crystal & space group & case & functional & remark & result \\
\hline
ordered Sn0.2Si0.8C & P3m1, no. 156 & V_Si^{×} center (site 3 of 4), 30-atom supercell & rev-vdW-DF2 & doubtful: the moment doesn't fit the electron count, so bands are partly filled on this k-mesh & total spin moment ms of the cell 1.503 μ_B; highest spin magnetic moment among all atomic sites 0.280 μ_B \\
InP & - & Ge_In center, 1 of 27 replaced & RPBE & doubtful & total spin moment ms of the cell 0.452 μ_B; highest spin magnetic moment among all atomic sites 0.054 μ_B \\
antiperovskite Li3OCl & - & V_Cl^{×} center, 40-atom supercell & PBEsol & - & total spin moment ms of the cell 1 μ_B; highest spin magnetic moment among all atomic sites 0.012 μ_B \\
SiO2 & C2, no. 5 & V_Si^{×} center (site 1 of 3), 24-atom supercell & PBEsol & - & total spin moment ms of the cell 2 μ_B; highest spin magnetic moment among all atomic sites 0.609 μ_B \\
BN & - & Si_N center in a sheet, 1 of 16 replaced & PBEsol & - & total spin moment ms of the cell 1 μ_B; highest spin magnetic moment among all atomic sites 0.247 μ_B \\
M'-YTaO4 & P2/c, no. 13 & V_Y^{×} center, 24-atom supercell & PBE & - & total spin moment ms of the cell 3.001 μ_B; highest spin magnetic moment among all atomic sites 0.428 μ_B \\
Zr3SiO8 & Cmmm, no. 65 & Sb_Zr center (site 2 of 2), 1 of 6 replaced & mBJ & doubtful & total spin moment ms of the cell 0.333 μ_B; highest spin magnetic moment among all atomic sites 0.093 μ_B \\
La5YO9 & P3m1, no. 156 & V_La^{×} center (site 2 of 5), 45-atom supercell & PBE & - & total spin moment ms of the cell 3 μ_B; highest spin magnetic moment among all atomic sites 0.244 μ_B \\
wurtzite CdSe & - & P_Se center, 1 of 18 replaced & PBE & doubtful & total spin moment ms of the cell 0.161 μ_B; highest spin magnetic moment among all atomic sites 0.050 μ_B \\
Ti2NbWCo8 & Pmm2, no. 25 & V_Ti^{×} center (next to 12 Co, 2 Ti and 2 W), 24-atom supercell & PBEsol & doubtful & total spin moment ms of the cell 0.007 μ_B \\
HfZr2SiO8 & I-4, no. 82 & V_Zr^{×} center (4-fold site), 24-atom supercell & PBEsol & - & total spin moment ms of the cell 3.999 μ_B; highest spin magnetic moment among all atomic sites 0.537 μ_B \\
CsNbWO6 & Imma & neutral W vacancy, 36-atom cell & vdW-DF-cx & - & total spin moment ms of the cell 6 μ_B; highest spin magnetic moment among all atomic sites 0.734 μ_B \\
WMoS3Se & Cm & neutral Mo vacancy, 36-atom cell & PBE+D3(BJ) & - & total spin moment ms of the cell 0.005 μ_B; highest spin magnetic moment among all atomic sites 0.001 μ_B \\
ordered WS0.75Te1.25 & P3m1, no. 156 & V_S^{×} center (site 2 of 3), 48-atom supercell & rVV10 & - & total spin moment ms of the cell 0.087 μ_B; highest spin magnetic moment among all atomic sites 0.019 μ_B \\
β-Si3N4 & P63/m & O substituting for N (site 2 of 2), 1 in 16 & PBEsol & doubtful & total spin moment ms of the cell 0.000 μ_B; highest spin magnetic moment among all atomic sites 0.000 μ_B \\
TaNbO5 & P2/m, no. 10 & V_O^{×} center (site 2 of 6), 28-atom supercell & r2SCAN & doubtful: the moment doesn't fit the electron count, so bands are partly filled on this k-mesh & total spin moment ms of the cell 1.743 μ_B; highest spin magnetic moment among all atomic sites 0.557 μ_B \\